First-principles data

With r2SCAN+rVV10, we obtain for NaTa₂Sb in P4/nmm an E_f of -0.20 eV/atom.

With LAK, we obtain for MgSiAs₂ in Pna2₁ an atomic volume of 24.1 Å³/atom.

With r2SCAN meta-GGA, we obtain for Ga₂Ir₃Se₄(103) in P2₁/c a surface energy per unit area of 1.05 J/m².

Calculations on Nb2MoO8 in Cm with r2SCAN meta-GGA yield a net magnetization of 0.00 μ_B/atom.

Calculations on Sr₄Zn₂O in P4/nmm with r2SCAN meta-GGA yield a net magnetization of 0.00 μ_B/atom.

Calculations on TaNbO5 in Pnma with r2SCAN meta-GGA yield an atomic volume of 13.9 Å³/atom.

Calculations on TaPtSi in Pnma with r2SCAN meta-GGA yield a shear modulus μ of 82 GPa and an elastic modulus (E) of 222 GPa.

Calculations on FeSbSe(010) in P2₁/c with r2SCAN meta-GGA yield an adsorption energy of intact H₂ (r²SCAN) of -0.61 eV.

Calculations on SrPbSi₅N₈ in Pmn2₁ with HSE06 hybrid DFT yield an atomic volume of 12.2 Å³/atom.

With r2SCAN meta-GGA, we obtain for MnCoNiGe in F-43m a K0 of 176 GPa.

With r2SCAN meta-GGA, we obtain for LaCu₃O₄(110) in Pm-3n a surface energy per unit area of 0.88 J/m².

With r2SCAN meta-GGA, we obtain for Ba₂CeBiO₆ in P-1 a shear modulus μ of 50 GPa and an elastic modulus (E) of 131 GPa.